When tetragonal VHf$_{2}$NbO$_{8}$ in I$\bar{4}$ is calculated with rev-vdW-DF2, the magnetization M is 0.2 μB per atom.
When a sheet of Janus PtSSe in P3m1 (1 layer) is calculated with PBE+D3(BJ), the mean NN distance is 2.442 Å, the thickness excluding van der Waals radii is 2.573 Å and the a is 3.619 Å.
When a neutral tungsten vacancy (next to 4 Ge and 6 Si) in monoclinic NbWGeSi$_{3}$ in Pm (24-atom cell) is calculated with r²SCAN+SOC, the density of states within about 0.4 eV of the Fermi energy is 0.369 states/eV per atom.
When orthorhombic GeSiO$_{4}$ in Cmmm is calculated with PBE, the computed minimum direct band gap is 2.599 eV.
When hexagonal Zr$_{2}$AlN in P6$_{3}$/mmc is calculated with AM05, the density of states within about 0.4 eV of the Fermi energy is 0.380 states/eV per atom.
We ran PBEsol on tetragonal CoNiSnSi (1 1 0) in P4mm (6.8 Å film) (remark: doubtful: it includes the strain energy of another functional's geometry) and found that its specific surface energy is 0.9 J/m².
We ran r2SCAN on a neutral oxygen vacancy (next to 4 Mg and 2 Zn) in monoclinic Mg$_{4}$ZnO$_{5}$ in C2/m (30-atom cell) and found that its average outward displacement of the defect's nearest neighbors is -0.047 Å and its maximum displacement of a host atom from its unrelaxed position is 0.328 Å.
We ran optB88-vdW on fcc Pd (1 1 1) (9.1 Å film) and found that its density of states within about 0.2 eV of the Fermi energy is 2.301 states/eV per atom.